Calculated properties

With WC, we obtain for MgCdCu3Sn (P63mc) a formation energy per atom of -0.07 eV/atom. Calculations on AlSiO3 (P-31m) (+1% biaxial strain in the (0001) plane) with DFT-PBEsol (remark: doubtful: two programs disagree under PBEsol) yield a CBM effective mass of 1.02 m_e. With DFT-PBEsol, we obtain for Ba2BiAsO6 (Fm-3m) (remark: doubtful) a harmonic average of the effective mass of holes over crystal directions of 0.739 m_e. With DFT-PBEsol, we obtain for HgScAu (P63/mmc) a V/N of 19.3 Å³ per atom. With PET-OMAD-S (machine-learned potential), we obtain for ilmenite-type magnesium metagermanate (R-3) (uniaxial strain ε = -1.5% along [1-100]) a ΔE vs. the undeformed cell of 1.963 meV per atom and an axial stress under uniaxial loading (tensile positive) of -4.299 GPa. With r2SCAN+D3(BJ), we obtain for C8H6BrN3O2 (P-1) (at 4 GPa) (remark: without LO-TO splitting) an ω_max(Γ) of 3215 cm-1. Calculations on PtPdNi2SiGe3 (Pm) (uniaxial strain ε = -2.4% along [001]) with WC yield an electronic density of states near the Fermi level (within about 0.2 eV) of 0.312 states/eV per atom. With EAM (force field), we obtain for FeNiAl2 (P4/mmm) (remark: without LO-TO splitting) an ω_max(Γ) of 277 cm-1. Calculations on Pb2CdSnTe4 (P-1) with BEEF-vdW (remark: doubtful: it includes the strain energy of another functional's geometry) yield a formation energy per atom of -0.34 eV/atom. With SOGGA11, we obtain for Zr4Fe7Ge6 (Im-3m) (+4.5% biaxial strain parallel to (001)) (remark: doubtful) a calculated band-gap energy of 0.00 eV. With DFT-r2SCAN, we obtain for Ir2Rh3Ag (P3m1) (uniaxial strain ε = -0.75% along [0001]) a V/N of 14.5 Å³ per atom. Calculations on Ag4Cd2SiGeS8 (Pm) (-1% biaxial strain parallel to (001)) with DFT-PBEsol yield a CBM effective mass of 0.15 m_e. Calculations on Pd4Ag2Au3 (Immm) with DFT-PBEsol yield a calculated band-gap energy of 0.00 eV. With DFT-PBEsol, we obtain for NiAgAu2In2 (P3m1) a C33 of 139.7 GPa, a C44 of 15.54 GPa, a VRH Poisson's ratio of 0.442, a longitudinal wave velocity of the polycrystalline aggregate of 3.271 km/s, a transverse acoustic velocity vT in polycrystalline form of 1.052 km/s and a Debye characteristic temperature from elastic data of 138.0 K. Calculations on In2TiF6 (P-3m1) (uniaxial strain ε = +2.4% along [1-100]) with DFT-r2SCAN yield a calculated Eg^dir of 2.625 eV. With DFT-PBEsol, we obtain for FeCo2B (Pnma) a V/N of 9.2 Å³ per atom. Calculations on HfNi6Zn (P-6m2) with rev-vdW-DF2 yield an electronic density of states near the Fermi level (within about 0.2 eV) of 1.085 states/eV per atom, an electron spin polarization in an energy window around EF of -17.38 % and a largest on-site spin moment of 0.080 μ_B. With DFT-r2SCAN, we obtain for SrSbAsO6 (P312) (+4.5% [1-100]/[0001] shear strain) a calculated Eg^dir of 4.030 eV. With DFT (LDA), we obtain for In2Al4AsPSb4 (Cm) a calculated band-gap energy of 0.00 eV. Calculations on MnIrNiAl (Pmmm) with DFT-r2SCAN (remark: doubtful: it relaxed to a cell whose proportions differ from the given one's by over 8%) yield an incompressibility of 198 GPa. Calculations on Sc6Zn6SnGe2 (C2/m) with SevenNet-l3i5 (machine-learned potential) (remark: without LO-TO splitting) yield an ω_max(Γ) of 238 cm-1. Calculations on TiTaIrNi5 (Pmm2) (-0.5% biaxial strain parallel to (010)) with DFT (LDA) (remark: doubtful: the average over energy may be far from the value at the Fermi level itself, and can even change the other way) yield an electronic density of states near the Fermi level (within about 0.2 eV) of 0.385 states/eV per atom. Calculations on Hf3MnPd12 (P4/mmm) (+1.5% [001]/[110] shear strain) with DFT-HSE06 yield a net magnetization of 0.30 μB per atom. With r2SCAN+rVV10, we obtain for Ni2MoS2Se4 (P3m1) a formation energy per atom of -0.40 eV/atom.